Simulation summary

Ga-Zn-O in the amorphous phase (Ga:Zn at. ratio 1:2), O atom (bonded to 1 Ga and 2 Zn at 1.82 to 1.96 Å) (the lower in coupling of 2 such), quenched sample no. 5, free of defects / HSE06 on r2SCAN geometries (remark: such values missed their lab check; a learned potential made the glass) / quadrupole coupling C_Q of ¹⁷O 5.02 MHz